First-principles data

r²SCAN+U run on GaVO3 [Cmcm], at 600 K finished: third- to second-order force ratio F_3/F_2 in percent at classical thermal displacements = 20, percentage contribution of four-phonon processes to the scattering of heat-carrying phonons = 7, coherences' conductivity κ_C as a percentage of total lattice thermal conductivity = 6
r2SCAN run on LaAgTa2O7 [I-4m2] (remark: without LO-TO splitting) finished: ω_max(Γ) = 906 cm^-1
r2SCAN run on Nb2P4O15 [P21], O 1s core level, reference: IrO2, in space group 136 finished: E_B referred to the valence-band maximum (VBM) = 529.29 eV, XPS chemical shift = -0.71 eV, initial-state term of the binding energy shift ΔE_B = -3.40 eV, core-level shift due to final-state effects = 2.69 eV
r²SCAN+SOC run on LaMgCuP2 [P3m1], p-type conduction (remark: The undoped crystal's own electrons and holes change the coefficient by 10 μV/K or more up to 10¹⁸ per cm³ at 600 K and up to 10¹⁹ at 900 K, and the second set's often at heavier doping and lower temperature too. Those values hang on the gap, and on giving electrons and holes the same relaxation time. r2SCAN usually makes a gap too narrow. HSE06 gives these bands a gap of 1.03 eV) finished: Seebeck coefficient at 600 K and a carrier concentration of 1e+18 cm⁻³ = 576 μV/K, Seebeck coefficient at 600 K and a carrier concentration of 1e+19 cm⁻³ = 399 μV/K, Seebeck coefficient at 600 K and a carrier concentration of 1e+20 cm⁻³ = 213 μV/K, Seebeck coefficient at 600 K and a carrier concentration of 1e+21 cm⁻³ = 87 μV/K